Computed values

formula & symmetry & case & method & result \\
\hline
SrCaTa$_{2}$O$_{6}$ & I$\bar{4}$2m & +3% biaxial strain in the (110) plane & DFT-r2SCAN & volume 13.3 Å³ per atom \\
Suzuki-type Li$_{6}$CoCl$_{8}$ & - & - & DFT (LDA) & magnetic moment 0.20 μB per atom \\